{"formula": "Y5La11O24", "sg": "C2, No. 5", "xc": "r2SCAN", "K/μ": 2.65, "P-wave velocity VP [km/s]": 5.75, "transverse sound velocity [km/s]": 2.88, "average sound velocity [km/s]": 3.23, "T_Debye [K]": 372, "lower limit of lattice thermal conductivity [W m⁻¹ K⁻¹]": 0.96}